A (10-10)-oriented surface of NiAs-type NiBi [P63/mmc] (14.2 Å thick layer) was studied in DFT (LDA), where its work function equals 4.44 eV.
Within r2SCAN+D3(BJ), WMoTe4 [P21/m] is found to have a density of states within about 0.4 eV of the Fermi level of 0.260 states/eV per atom.
Within WC, a (010)-oriented surface of In2GaP3 [Imm2] (6.1 Å thick layer) is found to have an electron affinity of 4.39 eV.
Within DFT (LDA), cubic perovskite BaSnO3 is found to have a theoretical band gap of 0.28 eV. When it is measured, the band gap is 3.0 eV.
The (100) surface of Ge4Si [C2/m] (17.4 Å film, hydrogen-capped) was studied in DFT-PBE, where its ionization potential equals 4.49 eV.
Within DFT-r2SCAN, a (010)-oriented surface of Ta2WMo2 [Fmmm] (9.1 Å thick layer) is found to have a work function of 4.77 eV.
Within DFT-r2SCAN, Ta3WGe4Si4 [Cm] is found to have a volume of 15.0 Å³ per atom.
A (101)-oriented surface of HfWO4 [P4/mmm] (5.7 Å thick layer) was studied in DFT-PBE, where its work function equals 3.91 eV.